Simulation summary

Crystal & Symmetry & System & Theory & Remark & Result \\
\hline
Ru-Ti compound RuTi & Pm$\bar{3}$m & Ag on the Ru site (AgRu) & optB86b-vdW on r²SCAN geometries & not checked against measurements & solution energy of Ag relative to bulk Ag and bulk Ru 2.38 eV \\
anatase (titania) & - & vanadium on the Ti site, total magnetic moment 1 μB for q = 0 and 2 μB for q = -1 & HSE06 + one-dimensional multiphonon theory & such values missed their lab check badly, and real capture can be far faster & direct NMP electron capture cross section, 300 K, charge state 0 2.1e-14 cm²; direct NMP electron capture cross section, 150 K, charge state 0 3.1e-14 cm²; direct NMP electron capture cross section, 450 K, charge state 0 1.7e-14 cm²; electron trapping coefficient at room temperature via direct multiphonon emission, trap charge state 0 prior to capture 2.7e-07 cm³/s; activation energy of the electron capture cross-section near 300 K, charge state 0 -0.01 eV \\
a-GaZnO (Ga:Zn = 2:1) & - & Zn atom (neighbours O at 1.87, 1.89 and 1.91 Å; nearest metal Ga at 2.91 Å; 3.47 Å from the defect) at an O vacancy (charge +2; the missing O was bonded to 3 Ga; nearest metals Ga at 1.9 Å, Ga at 1.9 Å, Ga at 2.1 Å, Ga at 3.2 Å and Zn at 3.5 Å) & HSE06 ΔSCF on r²SCAN geometries & not checked against measurements; a learned potential made the glass; includes a lasting rearrangement of the glass; without the cell's charged background, about 0.2 eV higher per unit of positive charge & ΔE$_{B}$(Zn 2p) with respect to the pristine-film Zn average 0.72 eV \\
bilayer with PtSe$_{2}$ below and ZrSSe above, AbC BaC stacking, ZrSSe layered S-Zr-Se from the bottom & - & stacking listed bottom to top, anions in uppercase, layers strained to a common in-plane lattice constant & HSE06 on r²SCAN+rVV10 geometries & not checked against measurements & absolute Γ-point VBM position (referenced to the vacuum above) -6.156 eV; layer 1 contribution to the VBM (layers counted from the bottom) 98 %; layer 2 contribution to the VBM (layers counted from the bottom) 2 %; conduction band edge at M with respect to the vacuum level above the slab -5.061 eV; projected weight of the lowest-energy conduction band state on layer 1 from the bottom 1 %; projected weight of the lowest-energy conduction band state on layer 2 from the bottom 99 % \\
first transition state in the aqueous cleavage of the Si-O bond of Si(OH)3-OH by OH⁻ & - & 1 further explicit water, etchant at 1 mol/L, associative path; at this point: Si-O forms and H transfer & ωB97M-V/SMD//B3LYP-D4 & - & Wiberg bond index of the Si–O bond to the leaving group 0.71; IAO net charge q(Si) of the central atom 1.90 e; IAO partial charge of the leaving oxygen atom -0.94 e; Wiberg bond index of the forming Si–O bond 0.23 \\
initially bare amorphous Al2O3, after replacing 7.2 O per nm² by S & - & 1.11 nm² cell & r²SCAN+rVV10 & a rebuilt layer, which a real surface needn't reach; one patch of a glass that a learned potential made & highest occupied energy level in the top half of the slab with respect to vacuum -6.88 eV; conduction band minimum of the slab's upper half relative to vacuum -3.81 eV \\
Mg5 cluster on Mo(110) & - & energetically preferred flat adsorption geometry & r²SCAN+rVV10 & - & minimum Mg-Mg interatomic distance in the cluster 3.10 Å; distance to the nearest surface Mo atom 2.76 Å; q$_{B}$(cluster) 5.44 e; μ$_{spin}$(cluster), Hirshfeld 0.0 μ_B; energy to detach the cluster from the support with its shape held frozen (positive if bound) 10.76 eV \\
oxidative addition reaction Pt(CH$_{3}$)$_{2}$(CO)$_{2}$ + HBr → PtH(CH$_{3}$)$_{2}$Br(CO)$_{2}$ in the gas phase & - & - & ωB97X-D3(BJ) & the path may end in a higher isomer of the product & Δ$_{r}$S(298 K, 1 bar) -145.8 J/(mol K); vibrational zero-point term in Δ$_{r}$H 13.3 kJ mol⁻¹ \\
zinc-blende aluminium phosphide & - & Pd on the Al site (PdAl) & DD-RSH-CAM & - & upper limit of the stable charge-state range 1 e; lowest stable charge state q -2 e \\
gaseous SeMe(OSiMe3) & - & name: methyl(trimethylsiloxo)selenium & G0W0@ωB97X-D3(BJ)//ωB97X-D3(BJ) & - & binding energy of occupied level 1, counted from the highest, with levels of like energy grouped 8.4 eV; binding energy of occupied level 2, counted from the highest, with levels of like energy grouped 10.2 eV; binding energy of occupied level 3, counted from the highest, with levels of like energy grouped 10.8 eV; binding energy of occupied level 4, counted from the highest, with levels of like energy grouped 11.3 eV; binding energy of occupied level 5, counted from the highest, with levels of like energy grouped 12.7 eV; binding energy of occupied level 6, counted from the highest, with levels of like energy grouped 12.9 eV \\
amorphous 1:2:1 indium-gallium-zinc oxide & - & O atom (bonded to 2 In, 1 Ga and 1 Zn at 1.99 to 2.23 Å), melt-quench model no. 5, without defects & r²SCAN with semicore states & such values missed their lab check; a learned potential made the glass & ¹⁷O quadrupole coupling C_Q (eQV_zz/h) 4.96 MHz \\
galena (lead sulphide) & Fm$\bar{3}$m & interstitial Al atom (Al$_{\mathrm{i}}$) & DD-RSH-CAM & - & nearest-neighbour Al–S distance, charge state +3 2.26 Å \\
amorphous In-Ga oxide (In:Ga = 1:2) & - & O atom (neighbours Ga at 1.86 Å (which has 4 O), Ga at 1.93 Å (4 O), Ga at 2.00 Å (5 O)), defect-free, quenched sample 6, 1 eV broadening, energy scale calibrated to ZnO's measured peak & r²SCAN with a full core hole & such values missed their lab check; a learned potential made the glass & O K-edge absorption onset at a cross section of 0.25 Mb 532.80 eV; centre of gravity of the oxygen K-edge X-ray absorption spectrum over 528–548 eV 538.81 eV; X-ray absorption peak energy E$_{p}$ (O K edge, 1st of 3 peaks) 535.2 eV; O K-edge absorption peak energy (2nd of 3 peaks) 538.4 eV; energy of the 3rd of 3 peaks in the O K-edge XAS spectrum 546.8 eV \\
La-doped polar orthorhombic HfO$_{2}$ (Pca2₁) with La on 6.25% of cation sites and charge-compensating vacancies on 1.56% of O sites & - & (001) film, -3% biaxial strain, Hf$_{30}$La$_{2}$O$_{63}$ SQS cell, homogeneous polarization switching with polar and spacer layers interchanged & r²SCAN & not checked against measurements & polarization reversal barrier 87.8 meV per formula unit; ΔE between final and initial polarization states, E$_{final}$ − E$_{initial}$, with dopants kept on their original sites 46.0 meV per formula unit; spontaneous polarization P$_{s}$ (half the switched charge along c) 57.4 μC/cm2 \\
splitting of surface-bound SiHCl$_{3}$ into surface-bound SiCl$_{3}$ and one hydrogen adatom on the Si termination of C54-TiSi$_{2}$(111) precovered with N(CH$_{3}$)$_{2}$ at an areal density of 3.7 nm⁻² & - & 1.36 nm² surface supercell & r²SCAN+rVV10//rev-vdW-DF2 & the same calculation in rev-vdW-DF2 missed its lab check on clean surfaces' barriers; the barrier may be too high, as the path starts above the reactants' lowest state; the layer rearranges into a higher form than its reference, and a lower one may exist; DFT didn't follow the whole path; the clean surface's value is doubtful & ΔE$_{TS}$ relative to the clean surface (gas-phase reference for both) 1.15 eV \\
wurtzite-structure ZnS with 8.33% of its cation sites occupied by Cd & - & unstressed, one Zn$_{44}$Cd$_{4}$S$_{48}$ SQS, +P to −P along the lowest unconstrained path located, 48 f.u. switched & HSE06 on r²SCAN+rVV10 geometries & not checked against measurements & polarization reversal barrier 70.1 meV per formula unit \\